Simulation summary

Task: estimate the DFT (PBEsol) result for migration of the $\mathrm{Re_{Co}}$–$\mathrm{V_{Co}}$ pair in fluorite-type cobalt disilicide (path: the lowest for long-range travel) (remark: not checked against measurements).
Answer: minimum eigenvalue of ΔP$_{ij}$ = P$_{ij}$(saddle) − ⟨P$_{ij}$(ground state)⟩, averaged over orientations, P being the elastic dipole tensor (positive for expansion) -1.5 eV, intermediate principal component of the activation elastic dipole, saddle point minus orientation-averaged ground state (positive if it expands the crystal) 4.6 eV and max. principal value of the migration dipole tensor, transition state minus orientational average of the ground state (> 0 for expansion) 11.2 eV

Task: estimate the DFT (PBEsol) result for migration of the zinc interstitial in monoclinic zirconia (P2$_{1}$/c) (path: the lowest for long-range travel within one plane, charge +2) (remark: a rival form or path lies close; not checked against measurements).
Answer: minimum eigenvalue of ΔP$_{ij}$ = P$_{ij}$(saddle) − ⟨P$_{ij}$(ground state)⟩, averaged over orientations, P being the elastic dipole tensor (positive for expansion) -4.9 eV, intermediate principal component of the activation elastic dipole, saddle point minus orientation-averaged ground state (positive if it expands the crystal) 15.9 eV and max. principal value of the migration dipole tensor, transition state minus orientational average of the ground state (> 0 for expansion) 19.5 eV

Task: estimate the DFT (PBEsol) result for migration of the helium interstitial in HZO (Pc) (an ordered alloy, path: the lowest for long-range travel within one plane, charge 0) (remark: a rival form or path lies close; not checked against measurements).
Answer: minimum eigenvalue of ΔP$_{ij}$ = P$_{ij}$(saddle) − ⟨P$_{ij}$(ground state)⟩, averaged over orientations, P being the elastic dipole tensor (positive for expansion) -9.7 eV, intermediate principal component of the activation elastic dipole, saddle point minus orientation-averaged ground state (positive if it expands the crystal) -1.9 eV and max. principal value of the migration dipole tensor, transition state minus orientational average of the ground state (> 0 for expansion) 2.4 eV

Q: What does DFT (PBEsol) give for migration of the $\mathrm{B_{C}}$–$\mathrm{V_{C}}$ pair in 3C-silicon carbide (path: the lowest for long-range travel, charge +1) (remark: not checked against measurements)?
A: The minimum eigenvalue of ΔP$_{ij}$ = P$_{ij}$(saddle) − ⟨P$_{ij}$(ground state)⟩, averaged over orientations, P being the elastic dipole tensor (positive for expansion) is -10.0 eV, the intermediate principal component of the activation elastic dipole, saddle point minus orientation-averaged ground state (positive if it expands the crystal) is -5.1 eV and the max. principal value of the migration dipole tensor, transition state minus orientational average of the ground state (> 0 for expansion) is 26.1 eV.

Task: estimate the RPBE result for migration of the hydrogen interstitial in molybdenum (path: the lowest for long-range travel) (remark: the same calculation in PBEsol missed its lab check).
Answer: minimum eigenvalue of ΔP$_{ij}$ = P$_{ij}$(saddle) − ⟨P$_{ij}$(ground state)⟩, averaged over orientations, P being the elastic dipole tensor (positive for expansion) -2.2 eV, intermediate principal component of the activation elastic dipole, saddle point minus orientation-averaged ground state (positive if it expands the crystal) 0.0 eV and max. principal value of the migration dipole tensor, transition state minus orientational average of the ground state (> 0 for expansion) 2.7 eV

Task: estimate the DFT (PBEsol) result for migration of the sulfur interstitial in α-alumina (path: the lowest for long-range travel, charge +2) (remark: a rival form or path lies close; not checked against measurements).
Answer: minimum eigenvalue of ΔP$_{ij}$ = P$_{ij}$(saddle) − ⟨P$_{ij}$(ground state)⟩, averaged over orientations, P being the elastic dipole tensor (positive for expansion) -8.8 eV, intermediate principal component of the activation elastic dipole, saddle point minus orientation-averaged ground state (positive if it expands the crystal) -0.8 eV and max. principal value of the migration dipole tensor, transition state minus orientational average of the ground state (> 0 for expansion) 22.3 eV

Q: What does hybrid DFT (HSE06) give for As migration by the interstitial mechanism in diamond-cubic Ge (Fd-3m) (path: the lowest for long-range travel, charge +1) (remark: a rival form or path lies close; the same calculation in r2SCAN missed its lab check)?
A: The minimum eigenvalue of ΔP$_{ij}$ = P$_{ij}$(saddle) − ⟨P$_{ij}$(ground state)⟩, averaged over orientations, P being the elastic dipole tensor (positive for expansion) is -9.9 eV, the intermediate principal component of the activation elastic dipole, saddle point minus orientation-averaged ground state (positive if it expands the crystal) is -1.0 eV and the max. principal value of the migration dipole tensor, transition state minus orientational average of the ground state (> 0 for expansion) is 7.1 eV.

Q: What does DFT (r2SCAN) give for migration of the $\mathrm{C_{O}}$–$\mathrm{V_{O}}$ pair in zinc oxide (path: the lowest for long-range travel, charge 0) (remark: a rival form or path lies close; not checked against measurements)?
A: The minimum eigenvalue of ΔP$_{ij}$ = P$_{ij}$(saddle) − ⟨P$_{ij}$(ground state)⟩, averaged over orientations, P being the elastic dipole tensor (positive for expansion) is -5.0 eV, the intermediate principal component of the activation elastic dipole, saddle point minus orientation-averaged ground state (positive if it expands the crystal) is 6.6 eV and the max. principal value of the migration dipole tensor, transition state minus orientational average of the ground state (> 0 for expansion) is 10.8 eV.

Task: estimate the DFT (PBEsol) result for migration of the zirconium interstitial in anatase titanium dioxide (path: the lowest for long-range travel, charge +4) (remark: not checked against measurements).
Answer: minimum eigenvalue of ΔP$_{ij}$ = P$_{ij}$(saddle) − ⟨P$_{ij}$(ground state)⟩, averaged over orientations, P being the elastic dipole tensor (positive for expansion) -14.2 eV, intermediate principal component of the activation elastic dipole, saddle point minus orientation-averaged ground state (positive if it expands the crystal) -2.5 eV and max. principal value of the migration dipole tensor, transition state minus orientational average of the ground state (> 0 for expansion) 6.0 eV

Task: estimate the DFT (PBEsol) result for Sb migration by the interstitial mechanism in zinc-blende SiGe (F-43m) (an ordered alloy, path: the lowest for long-range travel within one plane, charge -1) (remark: a rival form or path lies close; not checked against measurements).
Answer: minimum eigenvalue of ΔP$_{ij}$ = P$_{ij}$(saddle) − ⟨P$_{ij}$(ground state)⟩, averaged over orientations, P being the elastic dipole tensor (positive for expansion) -4.9 eV, intermediate principal component of the activation elastic dipole, saddle point minus orientation-averaged ground state (positive if it expands the crystal) 0.5 eV and max. principal value of the migration dipole tensor, transition state minus orientational average of the ground state (> 0 for expansion) 8.9 eV

Q: What does DFT (PBEsol) give for Ca migration by the interstitial mechanism in wurtzite GaN (P63mc) (path: the lowest for long-range travel within one plane, charge +2) (remark: not checked against measurements)?
A: The minimum eigenvalue of ΔP$_{ij}$ = P$_{ij}$(saddle) − ⟨P$_{ij}$(ground state)⟩, averaged over orientations, P being the elastic dipole tensor (positive for expansion) is -6.1 eV, the intermediate principal component of the activation elastic dipole, saddle point minus orientation-averaged ground state (positive if it expands the crystal) is -5.9 eV and the max. principal value of the migration dipole tensor, transition state minus orientational average of the ground state (> 0 for expansion) is 18.9 eV.

Task: estimate the DD-r2SCAN result for Y migration by the vacancy mechanism in zinc-blende GaAs (F-43m) (path: the lowest for long-range travel, on Ga's site, paired with a vacancy of Ga, charge -3) (remark: the same calculation in r2SCAN missed its lab check).
Answer: minimum eigenvalue of ΔP$_{ij}$ = P$_{ij}$(saddle) − ⟨P$_{ij}$(ground state)⟩, averaged over orientations, P being the elastic dipole tensor (positive for expansion) -6.5 eV, intermediate principal component of the activation elastic dipole, saddle point minus orientation-averaged ground state (positive if it expands the crystal) 3.1 eV and max. principal value of the migration dipole tensor, transition state minus orientational average of the ground state (> 0 for expansion) 4.9 eV

Q: What does DFT (PBEsol) give for migration of the chlorine interstitial in carbon (Fd$\bar{3}$m) (path: the lowest for long-range travel, charge +1) (remark: the same calculation in r2SCAN missed its lab check)?
A: The minimum eigenvalue of ΔP$_{ij}$ = P$_{ij}$(saddle) − ⟨P$_{ij}$(ground state)⟩, averaged over orientations, P being the elastic dipole tensor (positive for expansion) is -22.6 eV, the intermediate principal component of the activation elastic dipole, saddle point minus orientation-averaged ground state (positive if it expands the crystal) is -5.2 eV and the max. principal value of the migration dipole tensor, transition state minus orientational average of the ground state (> 0 for expansion) is 27.4 eV.

Q: What does RPBE give for migration of the $\mathrm{Cu_{Ti}}$–$\mathrm{V_{Ti}}$ pair in titanium nitride (path: the lowest for long-range travel) (remark: a rival form or path lies close; not checked against measurements)?
A: The minimum eigenvalue of ΔP$_{ij}$ = P$_{ij}$(saddle) − ⟨P$_{ij}$(ground state)⟩, averaged over orientations, P being the elastic dipole tensor (positive for expansion) is 3.5 eV, the intermediate principal component of the activation elastic dipole, saddle point minus orientation-averaged ground state (positive if it expands the crystal) is 11.2 eV and the max. principal value of the migration dipole tensor, transition state minus orientational average of the ground state (> 0 for expansion) is 20.4 eV.

Q: What does DFT (r2SCAN) give for Ge migration by the vacancy mechanism in alpha-Ti (P63/mmc) (path: the lowest for long-range travel within one plane, on Ti's site, paired with a vacancy of Ti) (remark: a rival form or path lies close; the same calculation in PBEsol missed its lab check)?
A: The minimum eigenvalue of ΔP$_{ij}$ = P$_{ij}$(saddle) − ⟨P$_{ij}$(ground state)⟩, averaged over orientations, P being the elastic dipole tensor (positive for expansion) is -2.2 eV, the intermediate principal component of the activation elastic dipole, saddle point minus orientation-averaged ground state (positive if it expands the crystal) is -1.5 eV and the max. principal value of the migration dipole tensor, transition state minus orientational average of the ground state (> 0 for expansion) is 8.9 eV.

Q: What does DFT (PBEsol) give for Al migration by the vacancy mechanism in Ta (Im-3m) (path: the lowest for long-range travel, on Ta's site, paired with a vacancy of Ta) (remark: a rival form or path lies close; this method missed its lab check)?
A: The minimum eigenvalue of ΔP$_{ij}$ = P$_{ij}$(saddle) − ⟨P$_{ij}$(ground state)⟩, averaged over orientations, P being the elastic dipole tensor (positive for expansion) is -3.4 eV, the intermediate principal component of the activation elastic dipole, saddle point minus orientation-averaged ground state (positive if it expands the crystal) is 2.4 eV and the max. principal value of the migration dipole tensor, transition state minus orientational average of the ground state (> 0 for expansion) is 2.6 eV.